When MnFe3Ga2 (space group C2/c) is calculated with DFT (r2SCAN), the particle elongation (Gibbs–Wulff construction) is 1.03, the degree of flatness of the equilibrium particle shape is 1.14, the surface area fraction of the dominant form on the equilibrium crystal shape is 26 %, the weighted surface energy of the Wulff shape is 1.69 J/m², the formation energy of a 5-nanometer particle is 0.082 eV atom⁻¹ and the equilibrium crystal shape (ECS) sphericity Ψ is 0.94. When Ti3P-type Nb3Si (space group P42/n) is calculated with DFT (r2SCAN), the particle elongation (Gibbs–Wulff construction) is 1.07, the degree of flatness of the equilibrium particle shape is 1, the surface area fraction of the dominant form on the equilibrium crystal shape is 30 %, the weighted surface energy of the Wulff shape is 2.43 J/m², the formation energy of a 5-nanometer particle is -0.159 eV atom⁻¹ and the equilibrium crystal shape (ECS) sphericity Ψ is 0.96. When La3Mg3HfTaO12 (space group Fddd) is calculated with DFT (r2SCAN) (remark: with most of the surface rearranged), the particle elongation (Gibbs–Wulff construction) is 1.04, the degree of flatness of the equilibrium particle shape is 1.01, the surface area fraction of the dominant form on the equilibrium crystal shape is 43 %, the weighted surface energy of the Wulff shape is 1.39 J/m², the formation energy of a 5-nanometer particle is -3.317 eV atom⁻¹ and the equilibrium crystal shape (ECS) sphericity Ψ is 0.96. When RbTlCa6Nb16O32 (space group P1) is calculated with DFT (r2SCAN), the particle elongation (Gibbs–Wulff construction) is 1.04 and the degree of flatness of the equilibrium particle shape is 4.5. When LaMoSbO6 (space group P-1) is calculated with DFT (r2SCAN), the particle elongation (Gibbs–Wulff construction) is 1.21, the degree of flatness of the equilibrium particle shape is 1.12, the surface area fraction of the dominant form on the equilibrium crystal shape is 21 %, the weighted surface energy of the Wulff shape is 0.58 J/m², the formation energy of a 5-nanometer particle is -2.399 eV atom⁻¹ and the equilibrium crystal shape (ECS) sphericity Ψ is 0.91. When Sc3SbTe3 (space group I4_132) is calculated with r²SCAN+rVV10, the particle elongation (Gibbs–Wulff construction) is 1, the degree of flatness of the equilibrium particle shape is 1, the weighted surface energy of the Wulff shape is 0.61 J/m², the formation energy of a 5-nanometer particle is -1.203 eV atom⁻¹ and the equilibrium crystal shape (ECS) sphericity Ψ is 0.92. When K3Ba2La3Pt4Zn4C12 (space group P3m1) is calculated with r²SCAN+rVV10, the particle elongation (Gibbs–Wulff construction) is 1, the degree of flatness of the equilibrium particle shape is 6.64, the surface area fraction of the dominant form on the equilibrium crystal shape is 77 %, the weighted surface energy of the Wulff shape is 0.45 J/m², the formation energy of a 5-nanometer particle is -0.281 eV atom⁻¹ and the equilibrium crystal shape (ECS) sphericity Ψ is 0.54. When RbNa2Th6Mg8P8N6H (space group R3m) is calculated with r²SCAN+rVV10, the particle elongation (Gibbs–Wulff construction) is 1 and the surface area fraction of the dominant form on the equilibrium crystal shape is 83 %.